Calculated properties

DFT (LDA) run on WSe3 (space group Pm-3m) finished: density of states within about 0.2 eV of the Fermi level = 0.691 states/eV per atom, mean Fermi velocity = 6.012 10⁵ m/s